Computed values

With HISS, we obtain for a •N≡Si2Ga dangling bond with an added H, near the interface of Si3N4 on polar-face GaN (1.3 Å into amorphous Si3N4 from interface 1 (Ga face, (0001), of GaN)) (remark: one site in one model; shallow levels aren't counted; a lower structure may be missing; a form with H as a separate proton is probably lower) a stable charge across the gap of GaN of 0.00 e.